Computed values

ωB97X-D3(BJ) run on TS(RhCl3 + Cl2 → RhCl5, gas-phase oxidative addition), singlet-state reaction (remark: spin-contaminated) finished: breaking Cl–Cl bond length = 2.76 Å, Cl-Cl Mayer bond order (breaking bond) = 0.21, shorter forming Rh-Cl bond length = 2.21 Å, Mayer bond order of the shorter Rh-Cl bond being formed = 0.94, TS Rh-Cl distance (longer forming bond) = 4.01 Å, Mayer bond order of the longer forming Rh–Cl bond = 0.03